Computed values

Task: estimate the DFT (r2SCAN) result for SrTiV2O8 (C2/m).
Answer: magnetic moment per atom 0.0 μB per atom

Q: What does hybrid DFT (HSE06) give for DyAgTe2 (P-421m) (remark: 4f moments left out)?
A: The magnetic moment per atom is 0.0 μB per atom.

Task: estimate the r2SCAN+rVV10 result for Pb4Bi2Se7 (C2/m).
Answer: magnetic moment per atom 0.0 μB per atom

Task: estimate the r2SCAN+rVV10 result for LaRuSi (P4/nmm).
Answer: magnetic moment per atom 0.0 μB per atom

Q: What does DFT (r2SCAN) give for CsPaO3 (Pm-3m)?
A: The magnetic moment per atom is 0.0 μB per atom.

Task: estimate the DFT (r2SCAN) result for BaCu3Si2 (C2/m).
Answer: magnetic moment per atom 0.0 μB per atom

Q: What does DFT (r2SCAN) give for Cu3BeSe4 (I-42m)?
A: The magnetic moment per atom is 0.0 μB per atom.

Task: estimate the DFT (r2SCAN) result for Ba24Nb15O60(SO4) (R3m).
Answer: magnetic moment per atom 0.0 μB per atom

Q: What does r2SCAN+rVV10 give for LiMgGa2 (I4/mmm)?
A: The magnetic moment per atom is 0.0 μB per atom.

Task: estimate the r2SCAN+rVV10 result for Y4BiTe3 (R-3m).
Answer: magnetic moment per atom 0.0 μB per atom

Task: estimate the DFT (r2SCAN) result for τ-Sc2Ni21B6.
Answer: magnetic moment per atom 0.0 μB per atom

Task: estimate the r2SCANh result for Mg4Hg4Si8P15N (P1).
Answer: magnetic moment per atom 0.0 μB per atom

Q: What does DFT (r2SCAN) give for KMgAsO4 (Pna21)?
A: The magnetic moment per atom is 0.0 μB per atom.

Q: What does DFT (r2SCAN) give for KSnAs (P63mc)?
A: The magnetic moment per atom is 0.0 μB per atom.

Q: What does DFT (r2SCAN) give for Mg3Ag4Sn (P4/mmm)?
A: The magnetic moment per atom is 0.0 μB per atom.

Q: What does DFT (r2SCAN) give for Bi3RuO7 (C2221)?
A: The magnetic moment per atom is 0.0 μB per atom.

Q: What does DFT (r2SCAN) give for Ta2CBi (P63/mmc)?
A: The magnetic moment per atom is 0.0 μB per atom.

Q: What does DFT (r2SCAN) give for Y6SeO12 (R-3)?
A: The magnetic moment per atom is 0.0 μB per atom.

Q: What does r2SCAN+rVV10 give for Tl2Ge2Se5 (C2/c)?
A: The magnetic moment per atom is 0.0 μB per atom.

Q: What does hybrid DFT (HSE06) give for aluminium tantalate (P2/c)?
A: The magnetic moment per atom is 0.0 μB per atom.

Task: estimate the DFT (r2SCAN) result for Li2CuAl2 (R-3m).
Answer: magnetic moment per atom 0.0 μB per atom

Task: estimate the r2SCAN+rVV10 result for pyrochlore Y2Ge2O7 (Fd-3m).
Answer: magnetic moment per atom 0.0 μB per atom

Q: What does DFT (r2SCAN) give for Sc3Rh3SiP2 (P-62m)?
A: The magnetic moment per atom is 0.0 μB per atom.

Q: What does DFT (r2SCAN) give for thiospinel CuIr2S4 (Fd-3m)?
A: The magnetic moment per atom is 0.0 μB per atom.